Computed values

Q: What does SCAN give for AlAsS2Se2 (space group P-4, tetragonal) (-1% strain applied along the [110] axis)?
A: The calculated smallest direct gap is 1.413 eV.

In the lab, CuBr (F-43m) shows a band gap of 3.05 eV (zinc blende, 298 K).
Task: estimate the PBE+D3 result for gamma-CuBr (space group F-43m).
Answer: calculated smallest direct gap 0.499 eV

Measurements on PbF2 (Fm-3m) find a band gap of 5.0 eV (CaF2 type, approximate).
Q: What does HSE06@PBE give for fluorite-type PbF2?
A: The calculated smallest direct gap is 5.894 eV.

Task: estimate the rev-vdW-DF2 result for Al2SeS (space group P-6m2, hexagonal).
Answer: calculated smallest direct gap 2.135 eV